Calculations on B2GaN2P in I-4m2 ((001) biaxial strain, ε = -1.2%) with PBEsol+D3 yield an elastic strain energy of 3.881 meV atom⁻¹ and an average in-plane stress (tensile positive) of -5.023 GPa. Calculations on Sc2Te2Se in Cc (+4.5% shear strain between [010] and [001]) with PET-OMat-S (machine-learned potential) yield an elastic strain energy of 5.857 meV atom⁻¹ and a σ_shear of 1.453 GPa. Calculations on Cu2HgSnS4 in I-42m (+0.75% biaxial strain in the (001) plane) with r²SCAN yield an elastic strain energy of 0.521 meV atom⁻¹ and an average in-plane stress (tensile positive) of 0.525 GPa. With PBEsol, we obtain for BeO2Zn in I-42d (+1.5% (100) biaxial strain, out-of-plane dimension fixed) an elastic strain energy of 3.848 meV atom⁻¹ and an average in-plane stress (tensile positive) of 5.413 GPa. With PET-OMat-S (machine-learned potential), we obtain for beta1-Cu3Al in Fm-3m (+0.75% uniaxial strain along [111]) an elastic strain energy of 0.507 meV atom⁻¹ and a longitudinal stress in uniaxial tension (+) or compression (−) of 1.755 GPa. Calculations on AlB2-type B2Sc (uniaxially strained by +1.5% along [0001]) with SevenNet-0 (machine-learned potential) yield an elastic strain energy of 1.144 meV atom⁻¹ and a longitudinal stress in uniaxial tension (+) or compression (−) of 2.410 GPa. Calculations on ordered Hg0.25Cd0.75O in Pmmm (uniaxially strained by +3% along [010]) with PET-OMat-S (machine-learned potential) yield an elastic strain energy of 2.763 meV atom⁻¹ and a longitudinal stress in uniaxial tension (+) or compression (−) of 2.073 GPa. With EAM (force field), we obtain for AlCuNiZr in F-43m ((001) biaxial strain, ε = +0.75%) an elastic strain energy of -0.063 meV atom⁻¹ and an average in-plane stress (tensile positive) of -0.065 GPa. Calculations on Al2As3Ga2Sb in C2 ((001) biaxial strain, ε = -3%) with r²SCAN+rVV10 yield an elastic strain energy of 18.82 meV atom⁻¹ and an average in-plane stress (tensile positive) of -4.287 GPa. Calculations on Ge2LaPdSi in I4mm ((100) biaxial strain, ε = +2%) with r²SCAN (remark: doubtful) yield an elastic strain energy of 5.359 meV atom⁻¹. With PBEsol, we obtain for Ag2AsO8PSr2 in Amm2 (uniaxially strained by +1% along [010]) an elastic strain energy of 0.436 meV atom⁻¹ and a longitudinal stress in uniaxial tension (+) or compression (−) of 0.973 GPa. Calculations on NbP2 in C2/m ((001) biaxial strain, ε = +0.5%) with AM05 yield an elastic strain energy of 0.680 meV atom⁻¹ and an average in-plane stress (tensile positive) of 1.611 GPa.